Computed values

Q: What does ωB97M-V//ωB97X-D3(BJ) give for the process OsO₂F(g) + e⁻ → OsOF(g) + O⁺(g) + 2e⁻ (remark: not checked against measurements)?
A: The thermodynamic threshold energy at 0 K is 19.57 eV.

Task: estimate the RPBE result for bulk diffusion of N in Rh (remark: the same calculation in r2SCAN missed its lab check).
Answer: energy penalty for substitutional occupancy by N relative to its most stable state there 1.31 eV and energy difference between interstitial N and the most stable state of N there 0.00 eV

Task: estimate the RPBE//rev-vdW-DF2 result for an adsorbed layer of hydrogen atoms on ScSi(010) (Sc/Si-terminated, unit cell with c < a < b) (surface cell area 1.16 nm²) (remark: not checked against measurements; the surface itself rearranges; the program warned about an electronic state).
Answer: average formation energy per adsorbed species at 23.2 per square nanometre, relative to H₂ in the gas phase 0.24 eV

Q: What does DD-PBE0 on HSE06 geometries give for an oxygen divacancy (V_O–V_O) in cubic yttrium oxide (Ia3̄, No. 206) (charge -1, spin 1/2, about C2 symmetry, nucleus: Y with 4 O at 2.31 to 2.34 Å, with the most spin) (remark: hardly checked against measurements for such a metal; the orbital term is left out, and may be large; the isotropic part lacks core polarization)?
A: The ⁸⁹Y isotropic hyperfine coupling constant is -21.0 MHz and the axial component b of the ⁸⁹Y hyperfine tensor (where A∥ = a + 2b) is -4.30 MHz.

Q: What does GGA-PBEsol give for the Ni adatom on Ni/Si-terminated fluorite NiSi2(110) (ideal cut) (remark: not checked against measurements; which defect holds an off-stoichiometry is unsure; this ideal face wouldn't be stable in equilibrium)?
A: The effective formation energy at 300 °C relative to the stoichiometric bulk crystal is 0.97 eV.

Q: What does GGA-PBEsol give for pseudomorphic Os on bare WC(0001), ending in W (remark: the same calculation in r2SCAN+rVV10 missed its lab check on wetting)?
A: The ΔEf (ML 1) per atom vs. unstrained bulk metal, negative for wetting is -0.06 eV, the energy per atom to add ML 2, referenced to strain-free bulk metal is 0.58 eV, the energy per atom to add ML 3, referenced to strain-free bulk metal is 0.16 eV, the change in surface energy on adding the first monolayer, relative to the bulk metal is -0.12 J m⁻² and the Eb(1 ML) = (E_slab + N E_atom − EML/slab)/N is 9.52 eV.

Task: estimate the r2SCAN+rVV10 result for wurtzite AlN containing 25 at.% erbium relative to total cations (zero stress, one Al₃₆Er₁₂N₄₈ special quasirandom structure (SQS)).
Answer: ECN(Al) 4.0, average bond length of Al 1.912 Å, ECN(Er) 4.0, average bond length of Er 2.204 Å, ECN(N) 3.6 and average bond length of N 1.942 Å

Task: estimate the rev-vdW-DF2 result for SiCl2I2 adsorbed on Ni/Si-terminated NiSi(111).
Answer: change in zero-point vibrational energy (ZPVE) upon adsorption 0.01 eV, q_Bader(ads) 0.03 e, ΔΦ_ads at an area of 1.16 nm² per adsorbate -0.33 eV and ω_max of the adsorbate (harmonic) 568 1/cm

Q: What does r²SCAN give for the 15 O atoms (those within 4 Å of the defect) at an O vacancy holding one H (charge -1; as H on metal; the missing O was bonded to 2 In and 1 Zn; nearest metals In at 1.6 Å, In at 1.8 Å, Zn at 2.3 Å, In at 3.2 Å and In at 3.3 Å) in In-Zn-O in the amorphous phase (In:Zn at. ratio 1:1) (remark: not checked against measurements; a learned potential made the glass; the structure isn't a minimum in HSE06; it may ionize in a larger cell; metals trap two of the electrons, and in HSE06 such forms are almost never as stable as charge +1; without the cell's charged background, about 0.2 eV higher per unit of positive charge)?
A: The mean initial-state ΔEB(O 1s) relative to the same atoms with no defect is -0.04 eV.

Task: estimate the HSE06 + Boltzmann transport with a constant relaxation time result for La₃Pd₄Ge₄ (Immm, No. 71) (structure optimized with r2SCAN, axes chosen so that c > b > a) (remark: the same calculation in r2SCAN missed its lab check on Hall coefficients for a constant mean free path; so anisotropic that a polycrystal's value can lie far from the mean).
Answer: initial slope dρ_H/dB of the ordinary Hall resistivity for B ∥ a at 295 K (negative if electron-like) 3.64 ×10⁻¹⁰ m³/C, ordinary RH (B ∥ b, B → 0, 295 K) 4.16 ×10⁻¹⁰ m³/C, initial slope dρ_H/dB of the ordinary Hall resistivity at 295 K for B ∥ c (negative if electron-like) -1.01 ×10⁻¹⁰ m³/C and orientation-averaged normal Hall coefficient at 295 K (low field, negative for n-type conduction) 2.27 ×10⁻¹⁰ m³/C

Task: estimate the ωB97M-V//ωB97X-D3(BJ) result for the gas-phase dissociative electron attachment e⁻ + Hthd → thd⁻ + H (parent molecule: 2,2,6,6-tetramethyl-3,5-heptanedione (enol), thd: the neutral radical of the 2,2,6,6-tetramethyl-3,5-heptanedionato ligand) (remark: not checked against measurements).
Answer: thermodynamic threshold energy at 0 K 1.35 eV

Q: What does harmonic transition-state theory on rev-vdW-DF2 give for the reaction Ir(CH2CHCCH2)(Cp)* → Ir(Cp)* + CH2CHCCH2* on Ir(211) (remark: this method missed its lab check on barriers)?
A: The log10(k1/s⁻¹), forward step, T = 200 °C is 9.6, the log10(k1/s⁻¹), forward step, T = 300 °C is 10.3, the log10(k1/s⁻¹), forward step, T = 400 °C is 10.9 and the log10 of the reverse reaction rate per site in s⁻¹ at unit coverages and 300 °C is 6.8.